First-principles data

Ti4Co3IrBi4 (space group P-43m) by hybrid DFT (HSE06) (remark: doubtful: two programs disagree under PBEsol) => refractive index at 589 nm 5.370
TiIr (space group Pm-3m), at 4 GPa by DFT-PBEsol (remark: doubtful: two programs disagree under PBEsol) => refractive index at 589 nm 3.424, imaginary refractive index (193 nm) 2.380
AlB2-type TiB2 (space group P6/mmm) by DFT-PBEsol (remark: doubtful) => refractive index at 589 nm 3.351
CaGaNO (space group Pca21) by HSE06+BSE => refractive index at 589 nm 2.175
NbPd3Ge2 (space group P6_3/mmc) by DFT (r2SCAN) (remark: doubtful: two programs disagree under PBEsol) => refractive index at 589 nm 3.206, imaginary refractive index (589 nm) 2.674
ordered Cu5Al0.5In0.5 (space group P-62m) by DFT-PBEsol (remark: doubtful) => refractive index at 589 nm 1.006
Hf2SSeTe2 (space group Pmm2) by DFT (r2SCAN) (remark: doubtful) => refractive index at 589 nm 3.374
Ru7Pt (space group P4/mmm) by OFR2 (remark: doubtful) => refractive index at 589 nm 3.526